With PBEsol+DMFT, we obtain for spinel MgV2O4 in Fd-3m (remark: not the ground state) a largest lasting moment of a d shell in the paramagnet of 1.926 μB and a largest instantaneous moment of a d shell of 2.144 μB.
Calculations on CuMoFe2Pt4 intermetallic in P4/mmm (under biaxial strain of +1.5% in the (001) plane, other dimensions fixed) with PBEsol+DMFT yield a largest lasting moment of a d shell in the paramagnet of 2.700 μB and a largest instantaneous moment of a d shell of 2.891 μB.
Calculations on the silver manganese antimonide Ag5Mn2Sb in I4mm with PBEsol+DMFT yield a largest lasting moment of a d shell in the paramagnet of 3.849 μB and a largest instantaneous moment of a d shell of 3.922 μB.
With PBEsol+DMFT, we obtain for the chromium iridium nitride Cr3IrN in Pm-3m a largest lasting moment of a d shell in the paramagnet of 0.534 μB, a largest instantaneous moment of a d shell of 2.076 μB and a mass enhancement of the quasiparticles of 1.510.
With PBEsol+DMFT, we obtain for Rb2CuAuCl2Br4 in I4/mmm (at p = 1.5 GPa) a largest lasting moment of a d shell in the paramagnet of 0.003 μB and a largest instantaneous moment of a d shell of 0.271 μB.
Calculations on the titanium vanadium manganese sulfide TiVMn2S8 in P-1 (P-1 ordering, 33% unlike pairs) with PBEsol+DMFT yield a largest lasting moment of a d shell in the paramagnet of 2.893 μB and a largest instantaneous moment of a d shell of 3.169 μB.
Calculations on Y3TiCo8 intermetallic in R3m (at p = 5 GPa) with PBEsol+DMFT yield a largest lasting moment of a d shell in the paramagnet of 0.340 μB, a largest instantaneous moment of a d shell of 1.649 μB and a mass enhancement of the quasiparticles of 1.556.
Calculations on the barium calcium manganese oxide BaCaMnO4 in I4mm (under uniaxial strain of +1.5% in the [001] direction, other dimensions fixed) with PBEsol+DMFT yield a largest lasting moment of a d shell in the paramagnet of 2.929 μB and a largest instantaneous moment of a d shell of 3.135 μB.
With PBEsol+DMFT, we obtain for Fe6Cu3PdNi2 in P4/mmm a largest lasting moment of a d shell in the paramagnet of 2.359 μB and a largest instantaneous moment of a d shell of 2.643 μB.
With PBEsol+DMFT, we obtain for the iron iridium silicide Fe3IrSi4 in R3 a largest lasting moment of a d shell in the paramagnet of 0.450 μB, a largest instantaneous moment of a d shell of 1.653 μB and a mass enhancement of the quasiparticles of 1.637.
Calculations on the tin zirconium molybdenum selenide SnZrMoSe6 in P3m1 with PBEsol+DMFT yield a largest lasting moment of a d shell in the paramagnet of 0.634 μB, a largest instantaneous moment of a d shell of 1.998 μB and a mass enhancement of the quasiparticles of 1.499.
With PBEsol+DMFT, we obtain for the nickel gallium lead oxide NiGaPb2O6 in R3 a largest lasting moment of a d shell in the paramagnet of 1.855 μB and a largest instantaneous moment of a d shell of 1.900 μB.